r²SCAN predicts that RbO3Br [R3m] has a mean electronic relative permittivity of 2.736, a long-wavelength refractive index (mean over directions) of 1.654 and a birefringence (extraordinary less ordinary index) of -0.133.

GGA-PBEsol gives ordered In₀.₄Al₀.₆As [Imm2, orthorhombic] (remark: doubtful) a mean electronic relative permittivity of 11.55 and a long-wavelength refractive index (mean over directions) of 3.398.

GGA-PBE gives ordered Sc₀.₅Al₀.₅N [Cm, monoclinic] a mean electronic relative permittivity of 5.851 and a long-wavelength refractive index (mean over directions) of 2.419.

GGA-PBE predicts that CuAu-ordered GaAs₀.₅P₀.₅ (remark: doubtful) has a mean electronic relative permittivity of 13.22 and a long-wavelength refractive index (mean over directions) of 3.635.

GGA-PBEsol predicts that ordered Sn₀.₅Si₀.₅SSe [C2, monoclinic] has a mean electronic relative permittivity of 6.750 and a long-wavelength refractive index (mean over directions) of 2.598.

GGA-PBE predicts that K8Se3S [Pm-3m] has a mean electronic relative permittivity of 3.255, a long-wavelength refractive index (mean over directions) of 1.804 and a birefringence (extraordinary less ordinary index) of 0.000.

GGA-PBE predicts that VCoSi [F4̄3m, cubic] (remark: doubtful) has a mean electronic relative permittivity of 28.26 and a long-wavelength refractive index (mean over directions) of 5.316.

GGA-PBE predicts that ordered Mg₀.₅Zn₀.₅Al₂O₄ [F4̄3m, cubic] has a mean electronic relative permittivity of 3.263, a long-wavelength refractive index (mean over directions) of 1.806 and a birefringence (extraordinary less ordinary index) of 0.000.

PBE+D3(BJ) gives Hf₂ZrPtS₈ [P1̄, triclinic] (remark: doubtful) a mean electronic relative permittivity of 11.54 and a long-wavelength refractive index (mean over directions) of 3.397.

GGA-PBEsol predicts that Mg4Zn2S3Te3 [Cm] (remark: doubtful) has a mean electronic relative permittivity of 5.792 and a long-wavelength refractive index (mean over directions) of 2.407.

GGA-PBE gives ordered GaTe₀.₂₅Se₀.₂₅S₀.₅ [Pm, monoclinic] (remark: doubtful) a mean electronic relative permittivity of 8.575 and a long-wavelength refractive index (mean over directions) of 2.928.

GGA-PBEsol predicts that ferroelectric LN [R3c, rhombohedral] has a mean electronic relative permittivity of 5.482, a long-wavelength refractive index (mean over directions) of 2.341 and a birefringence (extraordinary less ordinary index) of -0.036. In the lab, it shows an electronic permittivity of 4.5 (single crystal, at 1060 nm, square of refractive index at 1.06 um), a refractive index of 2.21 (at 1550 nm) and a size of the birefringence of 0.086 (single crystal, at 633 nm).

GGA-PBE predicts that strontium hydride chloride [P4/nmm, tetragonal] has a mean electronic relative permittivity of 3.515, a long-wavelength refractive index (mean over directions) of 1.875 and a birefringence (extraordinary less ordinary index) of -0.005.

GGA-PBEsol gives ordered Hf₀.₅Zr₀.₅O₂ [I4₁/a, tetragonal] a mean electronic relative permittivity of 5.366, a long-wavelength refractive index (mean over directions) of 2.316 and a birefringence (extraordinary less ordinary index) of -0.115.

r2SCAN+D3(BJ)-ATM predicts that germanium(IV) sulfide [P4₂/nmc, tetragonal] has a mean electronic relative permittivity of 5.534 and a long-wavelength refractive index (mean over directions) of 2.352. Measurements on GeS2 (amorphous) find a refractive index of 2.2 (at 589 nm).

GGA-PBEsol predicts that ordered SrHf₀.₅Ti₀.₅O₃ [P4/mbm, tetragonal] has a mean electronic relative permittivity of 5.326.

GGA-PBEsol predicts that ordered Mg₀.₅Cd₀.₂₅Zn₀.₂₅S [Pm, monoclinic] has a mean electronic relative permittivity of 4.997 and a long-wavelength refractive index (mean over directions) of 2.235.

GGA-PBE predicts that ordered CaZr₀.₅Ti₀.₅O₃ [I4/m, tetragonal] has a mean electronic relative permittivity of 5.366, a long-wavelength refractive index (mean over directions) of 2.317 and a birefringence (extraordinary less ordinary index) of 0.026.

GGA-PBEsol gives K2Y2S3O [Pm] a mean electronic relative permittivity of 4.663 and a long-wavelength refractive index (mean over directions) of 2.159.

DFT-LDA gives ZnSnO3 [C2/m] (remark: doubtful) a mean electronic relative permittivity of 4.704.

GGA-PBEsol gives ordered AlP₀.₂₅As₀.₇₅ [Pm, monoclinic] a mean electronic relative permittivity of 9.227 and a long-wavelength refractive index (mean over directions) of 3.038.

GGA-PBE predicts that Ge4SnSiN8 [R3m] has a mean electronic relative permittivity of 7.036.

GGA-PBEsol predicts that ordered MgSn₀.₅Si₀.₅N₂ [P2₁, monoclinic] has a mean electronic relative permittivity of 5.233 and a long-wavelength refractive index (mean over directions) of 2.288.

GGA-PBE predicts that Cs₂Al₂S₃O [R3̄m, rhombohedral] has a mean electronic relative permittivity of 3.706, a long-wavelength refractive index (mean over directions) of 1.925 and a birefringence (extraordinary less ordinary index) of -0.150.